DFT results

compound, theory, remark, static k value
Si0.48B0.3Al0.22OxNy glass (N/(N+O) = 0.35), r2SCAN, a learned potential made the glass, 5.953